a-HfO2 (6.7 OH/nm²), H2O adsorbed on a full inhibitor layer of HCOOH (bound by HCOOH + OH* → CHO2* + H2O; 6.7 per nm²), lateral cell area: 1.19 nm² | r2SCAN+rVV10 (remark: this method missed its lab check on layers' densities and losses; one patch of a glass that a learned potential made) | E_ads of the molecule (negative = bound) -0.79 eV
bare Ru(0001) slab, reaction Ru(tmm)(CO)3 → C7H5O3Ru* + H* (by C-H scission; Ru(tmm)(CO)3 = tricarbonyl(trimethylenemethane)ruthenium) at a full inhibitor layer of (3-aminopropyl)triethoxysilane (bound by APTES → SiC9H22NO3* + ½ H2; 1.3 per nm²), lateral cell area: 1.57 nm² | optB88-vdW//r2SCAN+rVV10 (remark: not checked against measurements) | transition-state energy relative to the separated reactants -0.05 eV | activation barrier from the adsorbed state 0.70 eV | transition-state destabilization by the inhibitor (positive if raised), inhibited minus uninhibited surface at their respective best sites 2.68 eV | ΔEr for forming the adsorbed products from the non-interacting reactants -0.71 eV
bare W(110) slab, HfCl4 adsorbed on a full inhibitor layer of benzenethiol (bound by PhSH → C6H5S* + ½ H2; 2.0 per nm²), lateral cell area: 1.48 nm² | optB88-vdW//r2SCAN+rVV10 (remark: not checked against measurements) | E_ads of the molecule (negative = bound) -0.78 eV
bare Cu(111), reaction HfCp(NMe2)3 → Hf(C5H5)(NMe2)2* + NMe2* (HfCp(NMe2)3 = (cyclopentadienyl)tris(dimethylamido)hafnium) at a full inhibitor layer of butyltrihydroxysilane (bound by Si(nBu)(OH)3 → SiC4H11O3* + ½ H2; 5.4 per nm²), less one molecule per cell,, 1.48 nm² cell, gas at 10 Pa | transition-state theory on rev-vdW-DF2//r2SCAN+rVV10 (remark: not checked against measurements; a surface atom is drawn up, over an unknown barrier; from a constrained structure, not a true saddle; the final products' energy is unknown; the inhibitors move aside, over an unknown barrier; the reference layer relaxed to a lower form; with estimated vibrations) | log10(r_net / s⁻¹) per site at 150 °C, competing reactions neglected -48.4 | log10(r_net / s⁻¹) per site at 250 °C, competing reactions neglected -40.2 | log10(r_net / s⁻¹) per site at 350 °C, competing reactions neglected -34.6
amorphous SiO2 with 4.1 Si-CH3 per nm², tetrakis(ethylmethylamido)hafnium adsorbed, 1.45 nm² cell, gas at 10 Pa | transition-state theory on optB88-vdW//r2SCAN+rVV10 (remark: not checked against measurements; one patch of a glass that a learned potential made; the slab may have a lower form) | log10(θ) at adsorption-desorption equilibrium for the intact molecule, 250 °C, reactions ignored -4.5
bare TiN(100), reaction [C5HF6O2]* + Mo(CO)6 → [C5HF6O2]Mo(CO)5* + CO at a full inhibitor layer of hexafluoroacetylacetone (enol) (bound by Hhfac → C5HO2F6* + ½ H2; 2.8 per nm²), 1.78 nm² cell, gas at 10 Pa | transition-state theory on r2SCAN+rVV10 (remark: not checked against measurements; from a constrained structure, not a true saddle; its electronic state is in doubt; with estimated vibrations) | Arrhenius activation energy of the surface reaction starting from the adsorbed state at 250 °C 4.51 eV | log10 of the frequency factor for reaction of the adsorbed molecule in s⁻¹ at 250 °C 10.6 | log10(k/s⁻¹) from the adsorbed state at 250 °C -32.8